{"formula": "a-GaZnO (Ga:Zn = 1:5)", "case": "O atom (bonded to 4 Zn; 2.94 Å from the defect) at an O vacancy holding one H (charge +1; as H on metal; the missing O was bonded to 5 Zn; nearest metals Zn at 1.9 Å, Zn at 2.3 Å, Zn at 2.3 Å, Zn at 2.4 Å and Zn at 2.7 Å)", "xc": "r²SCAN", "remark": "not checked against measurements; a learned potential made the glass; without the cell's charged background, about 0.2 eV higher per unit of positive charge; with the core hole its sign may differ", "ΔE_B(O 1s, initial state) with respect to the pristine-film O average [eV]": 0.03, "initial-state oxygen 1s core-electron binding energy minus that of the same atom without the defect [eV]": -0.14}
{"formula": "amorphous In-Ga-Zn oxide (In:Ga:Zn = 1:1:2)", "case": "O atom (bonded to 1 In and 2 Zn; 3.18 Å from the defect) at an O vacancy (charge +2; the missing O was bonded to 1 In and 2 Ga; nearest metals Ga at 1.8 Å, In at 2.4 Å, Ga at 2.7 Å, Ga at 3.2 Å and In at 3.6 Å)", "xc": "r²SCAN", "remark": "not checked against measurements; a learned potential made the glass; without the cell's charged background, about 0.2 eV higher per unit of positive charge; with the core hole its sign may differ", "ΔE_B(O 1s, initial state) with respect to the pristine-film O average [eV]": -0.50, "initial-state oxygen 1s core-electron binding energy minus that of the same atom without the defect [eV]": 0.06}
{"formula": "amorphous In-Ga oxide (In:Ga = 3:1)", "case": "O atom (bonded to 1 In and 2 Ga; 2.90 Å from the defect) at an O vacancy holding one H (charge +1; as H on metal; the missing O was bonded to 2 In and 2 Ga; nearest metals Ga at 1.9 Å, In at 2.3 Å, Ga at 2.4 Å, In at 2.5 Å and Ga at 3.4 Å)", "xc": "r²SCAN", "remark": "not checked against measurements; a learned potential made the glass; the structure isn't a minimum in HSE06; includes a lasting rearrangement of the glass; without the cell's charged background, about 0.2 eV higher per unit of positive charge; with the core hole its sign may differ", "ΔE_B(O 1s, initial state) with respect to the pristine-film O average [eV]": 0.00, "initial-state oxygen 1s core-electron binding energy minus that of the same atom without the defect [eV]": -0.09}
{"formula": "non-crystalline InGaZnO4", "case": "O atom (bonded to 2 In and 1 Ga; 3.11 Å from the defect) at an O vacancy with one H 2.3 Å away (charge +1; as H on metal; the missing O was bonded to 1 In, 1 Ga and 2 Zn; the metals nearest to the vacant site are Ga at 2.0 Å, Zn at 2.2 Å, Zn at 2.4 Å, In at 3.0 Å and Ga at 3.1 Å)", "xc": "r²SCAN", "remark": "not checked against measurements; a learned potential made the glass; without the cell's charged background, about 0.2 eV higher per unit of positive charge; with the core hole its sign may differ", "ΔE_B(O 1s, initial state) with respect to the pristine-film O average [eV]": -0.25, "initial-state oxygen 1s core-electron binding energy minus that of the same atom without the defect [eV]": 0.01}
{"formula": "a-GaZnO (Ga:Zn = 2:1)", "case": "O atom (bonded to 2 Ga and 1 Zn; 2.85 Å from the defect) at interstitial H (charge -1; as a hydroxyl; nearest metals Ga at 2.4 Å, Zn at 2.6 Å, Zn at 2.7 Å, Zn at 3.1 Å and Ga at 3.2 Å)", "xc": "r²SCAN", "remark": "not checked against measurements; a learned potential made the glass; metals trap two of the electrons; without the cell's charged background, about 0.2 eV higher per unit of positive charge; with the core hole its sign may differ", "ΔE_B(O 1s, initial state) with respect to the pristine-film O average [eV]": 0.03, "initial-state oxygen 1s core-electron binding energy minus that of the same atom without the defect [eV]": 0.03}
{"formula": "a-InGaO (In:Ga = 1:1)", "case": "O atom (bonded to 1 In and 2 Ga; 3.51 Å from the defect) at an O vacancy holding one H (charge +1; as H on metal; the missing O was bonded to 3 In and 1 Ga; nearest metals In at 2.5 Å, In at 2.5 Å, In at 2.7 Å, Ga at 2.7 Å and In at 3.0 Å)", "xc": "r²SCAN", "remark": "not checked against measurements; a learned potential made the glass; includes a lasting rearrangement of the glass; without the cell's charged background, about 0.2 eV higher per unit of positive charge; with the core hole its sign may differ", "ΔE_B(O 1s, initial state) with respect to the pristine-film O average [eV]": 0.33, "initial-state oxygen 1s core-electron binding energy minus that of the same atom without the defect [eV]": 0.39}
{"formula": "amorphous multicomponent oxide with In, Ga and Zn cations in a mole ratio of 3:2:1", "case": "O atom (bonded to 2 In and 2 Ga; 3.96 Å from the defect) at an O vacancy holding one H (charge +1; as H on metal; the missing O was bonded to 2 In and 1 Ga; nearest metals In at 1.9 Å, In at 2.1 Å, Ga at 2.7 Å, Ga at 3.1 Å and Ga at 3.4 Å)", "xc": "r²SCAN", "remark": "not checked against measurements; a learned potential made the glass; without the cell's charged background, about 0.2 eV higher per unit of positive charge; with the core hole its sign may differ", "ΔE_B(O 1s, initial state) with respect to the pristine-film O average [eV]": 0.19, "initial-state oxygen 1s core-electron binding energy minus that of the same atom without the defect [eV]": -0.11}
{"formula": "a-InGaO (In:Ga = 1:2)", "case": "O atom (bonded to 2 In and 2 Ga; 3.40 Å from the defect) at interstitial H (charge +1; as a hydroxyl; nearest metals Ga at 2.3 Å, Ga at 2.5 Å, Ga at 2.6 Å, In at 2.8 Å and In at 2.9 Å)", "xc": "r²SCAN", "remark": "not checked against measurements; a learned potential made the glass; without the cell's charged background, about 0.2 eV higher per unit of positive charge; with the core hole its sign may differ", "ΔE_B(O 1s, initial state) with respect to the pristine-film O average [eV]": -0.38, "initial-state oxygen 1s core-electron binding energy minus that of the same atom without the defect [eV]": 0.18}
{"formula": "amorphous multicomponent oxide with In, Ga and Zn cations in a mole ratio of 2:3:1", "case": "O atom (bonded to 1 In and 2 Ga; 2.72 Å from the defect) at interstitial H (charge -1; as H on metal; nearest metals Ga at 1.6 Å, In at 1.9 Å, Ga at 2.9 Å, In at 3.3 Å and Ga at 3.4 Å)", "xc": "r²SCAN", "remark": "not checked against measurements; a learned potential made the glass; usually not the lowest form at this charge; includes a lasting rearrangement of the glass; without the cell's charged background, about 0.2 eV higher per unit of positive charge; with the core hole its sign may differ", "ΔE_B(O 1s, initial state) with respect to the pristine-film O average [eV]": -0.55, "initial-state oxygen 1s core-electron binding energy minus that of the same atom without the defect [eV]": -0.05}
{"formula": "a-InZnO (In:Zn = 1:5)", "case": "O atom (of a hydroxyl; neighbours Zn at 2.01 Å (which has 4 O), Zn at 2.14 Å (4 O), In at 2.49 Å (6 O); H at 0.976 Å; 0.98 Å from the defect) at interstitial H (charge +1; as a hydroxyl; nearest metals Zn at 2.4 Å, Zn at 2.4 Å, Zn at 2.6 Å, Zn at 2.6 Å and In at 2.7 Å)", "xc": "r²SCAN", "remark": "not checked against measurements; a learned potential made the glass; without the cell's charged background, about 0.2 eV higher per unit of positive charge; with the core hole its sign may differ", "ΔE_B(O 1s, initial state) with respect to the pristine-film O average [eV]": 1.26, "initial-state oxygen 1s core-electron binding energy minus that of the same atom without the defect [eV]": 1.36}
{"formula": "a-GaZnO (Ga:Zn = 1:1)", "case": "O atom (bonded to 1 Ga and 2 Zn; 3.12 Å from the defect) at an O vacancy (charge 0; the missing O was bonded to 1 Ga and 2 Zn; nearest metals Ga at 1.5 Å, Zn at 1.6 Å, Zn at 1.7 Å, Zn at 3.5 Å and Zn at 3.6 Å)", "xc": "r²SCAN", "remark": "not checked against measurements; a learned potential made the glass; with the core hole its sign may differ", "ΔE_B(O 1s, initial state) with respect to the pristine-film O average [eV]": -0.30, "initial-state oxygen 1s core-electron binding energy minus that of the same atom without the defect [eV]": 0.04}
{"formula": "amorphous multicomponent oxide with In, Ga and Zn cations in a mole ratio of 1:4:1", "case": "O atom (bonded to 1 In and 2 Ga; 3.93 Å from the defect) at interstitial H (charge +1; as a hydroxyl; nearest metals Ga at 2.3 Å, Zn at 2.4 Å, Zn at 2.4 Å, Ga at 2.7 Å and Ga at 3.0 Å)", "xc": "r²SCAN", "remark": "not checked against measurements; a learned potential made the glass; without the cell's charged background, about 0.2 eV higher per unit of positive charge; with the core hole its sign may differ", "ΔE_B(O 1s, initial state) with respect to the pristine-film O average [eV]": -0.14, "initial-state oxygen 1s core-electron binding energy minus that of the same atom without the defect [eV]": -0.03}
{"formula": "non-crystalline Ga2O3", "case": "O atom (bonded to 3 Ga; 2.90 Å from the defect) at an O vacancy holding one H (charge -1; as H on metal; the missing O was bonded to 3 Ga; nearest metals Ga at 2.0 Å, Ga at 2.0 Å, Ga at 2.6 Å, Ga at 2.7 Å and Ga at 3.0 Å)", "xc": "r²SCAN", "remark": "not checked against measurements; a learned potential made the glass; metals trap two of the electrons; without the cell's charged background, about 0.2 eV higher per unit of positive charge; with the core hole its sign may differ", "ΔE_B(O 1s, initial state) with respect to the pristine-film O average [eV]": 0.40, "initial-state oxygen 1s core-electron binding energy minus that of the same atom without the defect [eV]": -0.07}
{"formula": "a-InGaO (In:Ga = 2:1)", "case": "O atom (bonded to 4 In; 2.56 Å from the defect) at an O vacancy holding one H (charge +1; as H on metal; the missing O was bonded to 4 In; nearest metals In at 2.2 Å, In at 2.2 Å, In at 2.5 Å, In at 2.6 Å and Ga at 3.6 Å)", "xc": "r²SCAN", "remark": "not checked against measurements; a learned potential made the glass; without the cell's charged background, about 0.2 eV higher per unit of positive charge; with the core hole its sign may differ", "ΔE_B(O 1s, initial state) with respect to the pristine-film O average [eV]": -0.04, "initial-state oxygen 1s core-electron binding energy minus that of the same atom without the defect [eV]": 0.23}
{"formula": "a-InZnO (In:Zn = 5:1)", "case": "O atom (bonded to 4 In; 2.82 Å from the defect) at interstitial H (charge -1; as H on metal; nearest metals In at 1.8 Å, In at 2.1 Å, In at 2.8 Å, In at 3.1 Å and In at 3.2 Å)", "xc": "r²SCAN", "remark": "not checked against measurements; a learned potential made the glass; usually not the lowest form at this charge; without the cell's charged background, about 0.2 eV higher per unit of positive charge; with the core hole its sign may differ", "ΔE_B(O 1s, initial state) with respect to the pristine-film O average [eV]": 0.32, "initial-state oxygen 1s core-electron binding energy minus that of the same atom without the defect [eV]": -0.14}
{"formula": "a-InZnO (In:Zn = 1:3)", "case": "O atom (neighbours Zn at 2.01 Å (which has 4 O), Zn at 2.02 Å (4 O), In at 2.17 Å (5 O), In at 2.36 Å (5 O); 2.58 Å from the defect) at an O vacancy (charge +2; the missing O was bonded to 2 In and 2 Zn; nearest metals In at 2.4 Å, In at 2.5 Å, Zn at 2.5 Å, Zn at 2.9 Å and Zn at 2.9 Å)", "xc": "r²SCAN", "remark": "not checked against measurements; a learned potential made the glass; without the cell's charged background, about 0.2 eV higher per unit of positive charge; with the core hole its sign may differ", "ΔE_B(O 1s, initial state) with respect to the pristine-film O average [eV]": 0.74, "initial-state oxygen 1s core-electron binding energy minus that of the same atom without the defect [eV]": 0.51}
{"formula": "amorphous In-Ga-Zn oxide (In:Ga:Zn = 1:3:6)", "case": "O atom (bonded to 1 Ga and 3 Zn; 3.33 Å from the defect) at an O vacancy holding one H (charge +1; as H on metal; the missing O was bonded to 2 Ga and 2 Zn; nearest metals Zn at 1.8 Å, Ga at 1.9 Å, Ga at 2.4 Å, Zn at 2.4 Å and Ga at 3.5 Å)", "xc": "r²SCAN", "remark": "not checked against measurements; a learned potential made the glass; without the cell's charged background, about 0.2 eV higher per unit of positive charge; with the core hole its sign may differ", "ΔE_B(O 1s, initial state) with respect to the pristine-film O average [eV]": 0.12, "initial-state oxygen 1s core-electron binding energy minus that of the same atom without the defect [eV]": 0.17}
{"formula": "amorphous In-Ga-Zn oxide (In:Ga:Zn = 3:1:1)", "case": "O atom (bonded to 3 In; 2.86 Å from the defect) at interstitial H (charge -1; as H on metal; nearest metals Ga at 1.8 Å, In at 1.9 Å, Zn at 3.0 Å, In at 3.4 Å and In at 3.4 Å)", "xc": "r²SCAN", "remark": "not checked against measurements; a learned potential made the glass; usually not the lowest form at this charge; without the cell's charged background, about 0.2 eV higher per unit of positive charge; with the core hole its sign may differ", "ΔE_B(O 1s, initial state) with respect to the pristine-film O average [eV]": -0.70, "initial-state oxygen 1s core-electron binding energy minus that of the same atom without the defect [eV]": 0.04}
{"formula": "a-GaZnO (Ga:Zn = 5:1)", "case": "O atom (bonded to 3 Ga and 1 Zn; to 2 Ga and 1 Zn without the defect; 3.84 Å from the defect) at interstitial H (charge +1; as a hydroxyl; nearest metals Ga at 2.3 Å, Ga at 2.4 Å, Ga at 2.7 Å, Ga at 2.9 Å and Ga at 3.0 Å)", "xc": "r²SCAN", "remark": "not checked against measurements; a learned potential made the glass; without the cell's charged background, about 0.2 eV higher per unit of positive charge; with the core hole its sign may differ", "ΔE_B(O 1s, initial state) with respect to the pristine-film O average [eV]": 0.14, "initial-state oxygen 1s core-electron binding energy minus that of the same atom without the defect [eV]": 0.50}
{"formula": "amorphous multicomponent oxide with In, Ga and Zn cations in a mole ratio of 5:1:6", "case": "O atom (bonded to 4 In; 3.51 Å from the defect) at an O vacancy holding two H (charge +2; as one H on metal and a hydroxyl; the missing O was bonded to 2 In and 1 Ga; nearest metals Ga at 1.8 Å, In at 2.3 Å, In at 2.4 Å, Zn at 3.4 Å and Zn at 3.7 Å)", "xc": "r²SCAN", "remark": "not checked against measurements; a learned potential made the glass; without the cell's charged background, about 0.2 eV higher per unit of positive charge; with the core hole its sign may differ", "ΔE_B(O 1s, initial state) with respect to the pristine-film O average [eV]": 0.14, "initial-state oxygen 1s core-electron binding energy minus that of the same atom without the defect [eV]": -0.06}
{"formula": "non-crystalline In2O3", "case": "O atom (bonded to 4 In; 2.58 Å from the defect) at interstitial H (charge -1; as H on metal; nearest metals In at 1.8 Å, In at 2.0 Å, In at 2.9 Å, In at 3.1 Å and In at 3.1 Å)", "xc": "r²SCAN", "remark": "not checked against measurements; a learned potential made the glass; usually not the lowest form at this charge; includes a lasting rearrangement of the glass; without the cell's charged background, about 0.2 eV higher per unit of positive charge; with the core hole its sign may differ", "ΔE_B(O 1s, initial state) with respect to the pristine-film O average [eV]": -0.07, "initial-state oxygen 1s core-electron binding energy minus that of the same atom without the defect [eV]": -0.24}
{"formula": "amorphous In-Zn oxide (In:Zn = 1:1)", "case": "O atom (bonded to 1 In and 3 Zn; 3.20 Å from the defect) at an O vacancy holding two H (charge +2; as one H on metal and a hydroxyl; the missing O was bonded to 3 In and 1 Zn; nearest metals Zn at 1.8 Å, In at 2.2 Å, In at 2.3 Å, In at 2.8 Å and In at 3.0 Å)", "xc": "r²SCAN", "remark": "not checked against measurements; a learned potential made the glass; without the cell's charged background, about 0.2 eV higher per unit of positive charge; with the core hole its sign may differ", "ΔE_B(O 1s, initial state) with respect to the pristine-film O average [eV]": 0.85, "initial-state oxygen 1s core-electron binding energy minus that of the same atom without the defect [eV]": 0.11}
{"formula": "a-InZnO (In:Zn = 2:1)", "case": "O atom (bonded to 2 In and 1 Zn; 3.88 Å from the defect) at interstitial H (charge -1; as a hydroxyl; nearest metals In at 2.4 Å, In at 2.6 Å, Zn at 2.7 Å, Zn at 2.7 Å and In at 2.8 Å)", "xc": "r²SCAN", "remark": "not checked against measurements; a learned potential made the glass; it may ionize in a larger cell; metals trap two of the electrons, and in HSE06 such forms are almost never as stable as charge +1; without the cell's charged background, about 0.2 eV higher per unit of positive charge; with the core hole its sign may differ", "ΔE_B(O 1s, initial state) with respect to the pristine-film O average [eV]": -0.31, "initial-state oxygen 1s core-electron binding energy minus that of the same atom without the defect [eV]": -0.15}
{"formula": "a-GaZnO (Ga:Zn = 1:2)", "case": "O atom (bonded to 2 Ga and 2 Zn; 3.29 Å from the defect) at an O vacancy holding one H (charge +1; as H on metal; the missing O was bonded to 2 Ga and 1 Zn; nearest metals Zn at 1.9 Å, Ga at 2.0 Å, Ga at 2.4 Å, Zn at 3.2 Å and Ga at 3.3 Å)", "xc": "r²SCAN", "remark": "not checked against measurements; a learned potential made the glass; without the cell's charged background, about 0.2 eV higher per unit of positive charge; with the core hole its sign may differ", "ΔE_B(O 1s, initial state) with respect to the pristine-film O average [eV]": 0.77, "initial-state oxygen 1s core-electron binding energy minus that of the same atom without the defect [eV]": -0.04}
{"formula": "amorphous multicomponent oxide with In, Ga and Zn cations in a mole ratio of 1:1:4", "case": "O atom (bonded to 1 Ga and 3 Zn; 2.79 Å from the defect) at an O vacancy with one H 4.2 Å away (charge -1; as H on metal; the missing O was bonded to 1 In and 3 Zn; the metals nearest to the vacant site are Ga at 1.5 Å, In at 1.8 Å, Zn at 2.5 Å, Zn at 2.6 Å and Zn at 3.3 Å)", "xc": "r²SCAN", "remark": "not checked against measurements; a learned potential made the glass; metals trap two of the electrons, and in HSE06 such forms are almost never as stable as charge +1; without the cell's charged background, about 0.2 eV higher per unit of positive charge; with the core hole its sign may differ", "ΔE_B(O 1s, initial state) with respect to the pristine-film O average [eV]": -0.20, "initial-state oxygen 1s core-electron binding energy minus that of the same atom without the defect [eV]": 0.18}
{"formula": "a-InGaO (In:Ga = 1:5)", "case": "O atom (of a hydroxyl; neighbours Ga at 1.95 Å (which has 4 O), In at 2.23 Å (6 O); H at 0.982 Å; 0.98 Å from the defect) at an O vacancy holding two H (charge +2; as one H on metal and a hydroxyl; the missing O was bonded to 1 In and 2 Ga; nearest metals Ga at 1.8 Å, Ga at 1.9 Å, In at 2.3 Å, Ga at 3.1 Å and Ga at 3.3 Å)", "xc": "r²SCAN", "remark": "not checked against measurements; a learned potential made the glass; without the cell's charged background, about 0.2 eV higher per unit of positive charge; with the core hole its sign may differ", "ΔE_B(O 1s, initial state) with respect to the pristine-film O average [eV]": 0.79, "initial-state oxygen 1s core-electron binding energy minus that of the same atom without the defect [eV]": 1.35}